clean a-HfO2 surface, reaction Ru(tmm)(CO)3 → Ru(tmm)(CO)2* + CO (Ru(tmm)(CO)3 = tricarbonyl(trimethylenemethane)ruthenium) at a full inhibitor layer of aniline (bound by aniline → C6H6N* + H*; 1.7 per nm²), 1.19 nm² cell / r²SCAN+rVV10 (remark: an unconfirmed saddle; one patch of a glass that a learned potential made) / Bader charge of the reacting O atom at the transition state: -1.29 e / Bader charge of the reacting Ru atom at the transition state: 0.88 e / Bader charge of the reacting C atom at the transition state: 1.13 e